Calculated properties

Crystal & Symmetry & Case & Theory & Result \\
\hline
La2GaP & Cmcm & - & HSE06 hybrid DFT & energy of formation -1.2 eV per atom \\
TiP & Fm$\bar{3}$m & wavelength: 633, thickness: 10 & r2SCAN meta-GGA & yellowness b* 3; chroma C* 5; share of sunlight that a flat surface absorbs 46 %; transmittance of daylight through a film 10 nm thick 32 %; width of the hyperbolic range of photon energy 0.00 eV; contrast of the reflectance between polarisations at 633 nm 0 points \\